Simulation summary

| Crystal | Case | Method | Remark | log10 γ (reaction probability per gas-phase collision with the surface, no blocking by the layer, 300 °C) |
|---|---|---|---|---|
| reaction Ru(EtCp)(dmpd)* → Ru(dmpd)* + (EtCp)* on Ru(10-15) precovered with 5.9 NH per nm² | 1.69 nm² cell, dmpd: 2,4-dimethylpentadienyl | harmonic transition-state theory on optB88-vdW//rev-vdW-DF2 | the same calculation in rev-vdW-DF2 missed its lab check on clean surfaces' barriers; the barrier may be far too high, as the path may not begin at the reactant's lowest pose; the saddle has no imaginary mode on a rigid slab; the layer rearranges into a higher form than its reference, and a lower one may exist; the search may have missed a lower arrangement of the layer; may be too fast, as any rise to the separated fragments isn't counted | 0.0 |